formula & space group & system & method & remark & surface formation energy [J/m2] \\
\hline
Ba2 Ir1 Mg1 O6 & No. 225 & (2 1 0) slab & r²SCAN & - & 1.31 \\
YOsBeB & Pna21 & (110) surface & r²SCAN & - & 2.09 \\
Sc4SnS8 & C2/m & (203) surface & r²SCAN & - & 0.39 \\
In1 O1 & No. 61 & (1 1 1) slab & r²SCAN & - & 0.95 \\
Cs6ZnTl6Ge6 & R-3 & (4-1-32) surface & r²SCAN & perhaps lowered by a distortion & 0.21 \\
Ir1 P1 Rh1 & No. 216 & (1 1 0) slab & r²SCAN & - & 1.95 \\
PtBe2 & I4/mmm & (001) surface & r²SCAN & - & 1.49 \\
Cs2 O1 Te2 & No. 9 & (0 0 1) slab & r²SCAN+rVV10 & - & 0.22 \\
S1 Sn1 Zr1 & No. 129 & (2 1 1) slab & r²SCAN+rVV10 & - & 0.64 \\
Mg4SiN4 & Cmcm & (101) surface & r²SCAN & - & 1.36 \\
Co3NiSi4 & R3 & (3-1-21) surface, no spin & r²SCAN & - & 1.86 \\
Pd4CdSi3 & Pmn21 & (210) surface & r²SCAN & - & 0.99 \\
Al1 Na1 O5 Sr1 Ti1 & No. 5 & (1 -1 0) slab, a different cut & r²SCAN & may be polar & 1.41 \\
Ag1 Hg1 Pd2 & No. 139 & (1 1 2) slab & r²SCAN & - & 1.10 \\
Li2CuSb & P4/nmm & (100) surface & r²SCAN & - & 0.50 \\
Ag2 Ge1 Hg1 S4 & No. 82 & (1 0 3) slab & r²SCAN+rVV10 & perhaps lowered by a distortion & 0.47 \\
O6 Po1 Ti2 & No. 5 & (1 0 -1) slab & r²SCAN & - & 0.64 \\
Pd1 Sc1 Te1 & No. 216 & (3 1 0) slab & r²SCAN & - & 0.31 \\
C2 N1 Nb1 Ti2 & No. 194 & (20-21) slab & PBEsol & - & 2.66 \\
Ti5PS4 & P-6m2 & (10-11) surface & PBEsol & - & 1.82 \\
B1 Co2 & No. 140 & (2 1 1) slab & r²SCAN & - & 2.61 \\
Ga1 Mg1 Rh1 Zr1 & No. 216 & (1 1 0) slab & r²SCAN & - & 1.48 \\
In5 O8 Sc1 & No. 166 & (11-23) slab & r²SCAN+rVV10 & may be polar & 0.98 \\
Al1 Be4 Ge3 Hf4 & No. 187 & (21-31) slab & PBEsol & - & 2.20 \\
Bi2 Nb11 & No. 139 & (0 0 1) slab & PBEsol & - & 0.19 \\
Cd3 Mg1 Sb8 & No. 21 & (1 1 0) slab & r²SCAN+rVV10 & - & 0.56 \\
Ag1 I1 O6 Pb2 & No. 205 & (1 1 0) slab & r²SCAN+U & - & 0.51 \\
Mg1 Nb2 O6 & No. 60 & (2 1 1) slab & r²SCAN & - & 1.10 \\
Bi1 La2 Na1 Se2 & No. 164 & (0001) slab & r²SCAN+rVV10 & may be polar & 0.86 \\
C4 Cr3 Re2 & No. 160 & (10-11) slab, spin-unpolarized & r²SCAN & - & 3.14 \\
Ti3InN & Cmcm & (130) surface & r²SCAN & - & 1.84 \\
Co5 Pt1 & No. 65 & (1 5 1) slab & r²SCAN & - & 2.32 \\